DFT results

Within ωB97M-V without VV10//ωB97X-D3(BJ), gaseous ZnCl(NMe2) (name: chloro(dimethylamido)zinc) is found to have an electric dipole moment of 2.14 D.
gaseous CrO2F (name: fluorodioxochromium) was studied in ωB97M-V without VV10//ωB97X-D3(BJ), where its electric dipole moment equals 0.83 D.
an isolated pair of neutral Sr and Cd atoms (lowest electronic state found, positive if the Cd end is positive) was studied in scalar-relativistic r²SCAN, where its dipole at 1.3 Å internuclear separation equals -7.52 D, its dipole at 1.4 Å internuclear separation equals -7.77 D, its dipole at 1.5 Å internuclear separation equals -7.93 D, its dipole at 1.6 Å internuclear separation equals -8.04 D, its dipole at 1.8 Å internuclear separation equals -8.24 D and its dipole at 2 Å internuclear separation equals -2.33 D.
Within PBE0-D3(BJ), gaseous SiH3(OAc) is found to have a molecular dipole moment of 1.82 D, an E(HOMO) of -8.30 eV, a calculated HOMO-LUMO separation of 7.99 eV, an E_ZPVE of 202.5 kJ mol⁻¹, a S°_298 of 335 J/(mol K) and a wavenumber of the strongest IR-active mode in the harmonic approximation of 937 cm⁻¹.
Within ωB97X-D3(BJ), gaseous VH(BH2O)Cl3 is found to have an electric dipole moment of 1.35 D.
Within ωB97M-V without VV10//ωB97X-D3(BJ), gaseous AlH3(PMe3) (name: trihydrido(trimethylphosphine)aluminium) is found to have an electric dipole moment of 5.95 D.
Within ωB97M-V without VV10//ωB97X-D3(BJ), gaseous Hf(vinyl)Cl3 (name: trichloro(vinyl)hafnium) is found to have an electric dipole moment of 1.61 D.
Within rev-vdW-DF2, gaseous Pd(C8H8NO)2 (C8H8NO has SMILES CC([O-])=Cc1ccccn1) (from the crystal with space group P21/c, 2 formula units per primitive cell) is found to have an electric dipole moment of 0.11 D, a lowest vibrational frequency in the harmonic approximation of 23 cm⁻¹, a mean Pd–O bond distance of 1.994 Å and a mean Pd–N bond distance of 2.053 Å.
Within scalar-relativistic r²SCAN, an isolated neutral Xe–Lu atom pair (positive sign corresponds to δ+ on Lu, lowest electronic state obtained) is found to have a dipole at 0.4 Å internuclear separation of 0.57 D, a dipole at 0.45 Å internuclear separation of 3.35 D, a dipole at 0.5 Å internuclear separation of 7.37 D, a dipole at 0.6 Å internuclear separation of 0.54 D, a dipole at 0.7 Å internuclear separation of -0.76 D and a dipole at 0.8 Å internuclear separation of -1.60 D.
gaseous Rh(acac)3 (acac: acetylacetonato) was studied in PBE0-D3(BJ), where its molecular dipole moment equals 0.01 D, its E(HOMO) equals -6.10 eV, its calculated HOMO-LUMO separation equals 5.16 eV, its E_ZPVE equals 897.9 kJ mol⁻¹, its S°_298 equals 684 J/(mol K) and its wavenumber of the strongest IR-active mode in the harmonic approximation equals 1645 cm⁻¹.
gaseous RuMeCl (name: chloro(methyl)ruthenium) was studied in ωB97M-V without VV10//ωB97X-D3(BJ) (remark: a ground state's spin is unsure), where its electric dipole moment equals 2.62 D.
gaseous TiCl4(PMe3) (name: tetrachloro(trimethylphosphine)titanium) was studied in ωB97M-V without VV10//ωB97X-D3(BJ), where its electric dipole moment equals 6.46 D.
Within scalar-relativistic r²SCAN, an isolated neutral He–Kr atom pair (positive sign corresponds to δ+ on Kr, lowest electronic state obtained) is found to have a dipole at 2.2 Å internuclear separation of -0.25 D, a dipole at 2.4 Å internuclear separation of -0.16 D, a dipole at 2.6 Å internuclear separation of -0.10 D, a dipole at 2.8 Å internuclear separation of -0.06 D and a dipole at 3 Å internuclear separation of -0.04 D.
Within PBE0-D3(BJ), gaseous CH2CHCCH is found to have a μ of 0.43 D, a HOMO energy (E_HOMO) of -7.22 eV, a calculated HOMO/LUMO gap, ΔE(H-L) of 6.16 eV, a zero-point energy, E_ZPE of 161.0 kJ mol⁻¹ and an absolute entropy at 298 K and standard pressure of 277 J/(mol K).
Within PBE0-D3(BJ), gaseous Sc(iPr-fmd)3 (iPr-fmd: N,N'-diisopropylformamidinato) is found to have a molecular dipole moment of 0.00 D, an E(HOMO) of -5.68 eV, a calculated HOMO-LUMO separation of 5.49 eV, an E_ZPVE of 1704.1 kJ mol⁻¹, a S°_298 of 880 J/(mol K) and a wavenumber of the strongest IR-active mode in the harmonic approximation of 1641 cm⁻¹.
Within ωB97M-V without VV10//ωB97X-D3(BJ), gaseous GeH(SiH3) (name: hydrido(silyl)germanium) is found to have an electric dipole moment of 0.54 D.
gaseous Ti(C8H9)(C7H7) (C8H9 has SMILES C=CCc1ccc[cH-]1, C7H7 has SMILES C1=CC=C[CH-]C=C1) (from the crystal with space group P21/c, 4 formula units per primitive cell, hypothetical packing copied from the Zr analogue, an ordered model of a disordered crystal) was studied in rev-vdW-DF2, where its electric dipole moment equals 1.74 D and its mean Ti–C bond distance equals 2.261 Å.
Within ωB97X-D3(BJ), gaseous Ru(cyclo[C(CHCH3)CHCHCHCH])(dmpd) (dmpd: 2,4-dimethylpentadienyl) is found to have an electric dipole moment of 1.41 D.
gaseous Si(NHMe)(OMe)3 was studied in PBE0-D3(BJ), where its molecular dipole moment equals 1.11 D, its E(HOMO) equals -6.83 eV, its calculated HOMO-LUMO separation equals 6.62 eV, its E_ZPVE equals 482.4 kJ mol⁻¹, its S°_298 equals 492 J/(mol K) and its wavenumber of the strongest IR-active mode in the harmonic approximation equals 1150 cm⁻¹.
gaseous Ta(SiCl3)Br4 was studied in ωB97X-D3(BJ), where its electric dipole moment equals 0.70 D.
an isolated neutral Cu–Os atom pair (positive sign corresponds to δ+ on Os, lowest electronic state obtained) was studied in scalar-relativistic r²SCAN, where its dipole at 1.4 Å internuclear separation equals 1.12 D, its dipole at 1.5 Å internuclear separation equals 0.79 D, its dipole at 1.6 Å internuclear separation equals 0.41 D, its dipole at 1.8 Å internuclear separation equals -0.19 D, its dipole at 2 Å internuclear separation equals 0.04 D and its dipole at 2.2 Å internuclear separation equals -0.27 D.
Within scalar-relativistic r²SCAN, an isolated neutral Al–Sc atom pair (positive sign corresponds to δ+ on Sc, lowest electronic state obtained) is found to have a dipole at 1.6 Å internuclear separation of 5.81 D, a dipole at 1.8 Å internuclear separation of 1.38 D, a dipole at 2 Å internuclear separation of 2.07 D, a dipole at 2.2 Å internuclear separation of 3.06 D and a dipole at 2.4 Å internuclear separation of 1.51 D.
gaseous [InH2Me]2 was studied in PBE0-D3(BJ), where its molecular dipole moment equals 0.01 D, its E(HOMO) equals -7.67 eV, its calculated HOMO-LUMO separation equals 6.78 eV, its E_ZPVE equals 255.0 kJ mol⁻¹, its S°_298 equals 411 J/(mol K) and its wavenumber of the strongest IR-active mode in the harmonic approximation equals 1185 cm⁻¹.
Within PBE0-D3(BJ), gaseous CoCp(C2H4)(CO) is found to have a molecular dipole moment of 1.68 D, an E(HOMO) of -5.96 eV, a calculated HOMO-LUMO separation of 5.29 eV, an E_ZPVE of 389.5 kJ mol⁻¹, a S°_298 of 398 J/(mol K) and a wavenumber of the strongest IR-active mode in the harmonic approximation of 2097 cm⁻¹.
Within ωB97M-V without VV10//ωB97X-D3(BJ), gaseous La(tBu)Cl2 (name: (tert-butyl)dichlorolanthanum) is found to have an electric dipole moment of 5.14 D.
Within PBE0-D3(BJ), gaseous W(PF3)3 is found to have a molecular dipole moment of 5.92 D, an E(HOMO) of -7.06 eV, a calculated HOMO-LUMO separation of 3.88 eV, an E_ZPVE of 86.0 kJ mol⁻¹, a S°_298 of 508 J/(mol K) and a wavenumber of the strongest IR-active mode in the harmonic approximation of 851 cm⁻¹.
an isolated neutral Si–Ca atom pair (positive sign corresponds to δ+ on Ca, lowest electronic state obtained) was studied in scalar-relativistic r²SCAN, where its dipole at 0.15 Å internuclear separation equals -1.56 D, its dipole at 0.2 Å internuclear separation equals -1.39 D, its dipole at 0.25 Å internuclear separation equals -1.22 D, its dipole at 0.3 Å internuclear separation equals -1.42 D, its dipole at 0.35 Å internuclear separation equals 1.74 D and its dipole at 0.4 Å internuclear separation equals 1.43 D.
Within PBE0-D3(BJ), gaseous CuCl(PF3) is found to have a molecular dipole moment of 4.72 D, an E(HOMO) of -7.90 eV, a calculated HOMO-LUMO separation of 5.97 eV, an E_ZPVE of 31.2 kJ mol⁻¹, a S°_298 of 359 J/(mol K) and a wavenumber of the strongest IR-active mode in the harmonic approximation of 929 cm⁻¹.
gaseous BFBr2 (name: dibromofluoroborane) was studied in ωB97M-V without VV10//ωB97X-D3(BJ), where its electric dipole moment equals 0.34 D and its mean static electronic polarizability volume α′ equals 8.41 Å3.
Within scalar-relativistic r²SCAN, an isolated neutral C–Ba atom pair (positive sign corresponds to δ+ on Ba, lowest electronic state obtained) is found to have a dipole at 0.15 Å internuclear separation of 2.92 D, a dipole at 0.2 Å internuclear separation of 2.74 D, a dipole at 0.25 Å internuclear separation of 2.44 D, a dipole at 0.3 Å internuclear separation of 5.21 D, a dipole at 0.35 Å internuclear separation of 4.76 D and a dipole at 0.4 Å internuclear separation of 4.33 D.
an isolated pair of neutral Sn and Hg atoms (lowest electronic state found, positive if the Hg end is positive) was studied in scalar-relativistic r²SCAN, where its dipole at 0.9 Å internuclear separation equals -1.32 D, its dipole at 1 Å internuclear separation equals -0.41 D, its dipole at 1.1 Å internuclear separation equals 0.35 D, its dipole at 1.2 Å internuclear separation equals -0.61 D, its dipole at 1.3 Å internuclear separation equals -0.56 D and its dipole at 1.4 Å internuclear separation equals -0.11 D.
Within ωB97M-V without VV10//ωB97X-D3(BJ), gaseous TeF (name: tellurium monofluoride) is found to have an electric dipole moment of 2.07 D.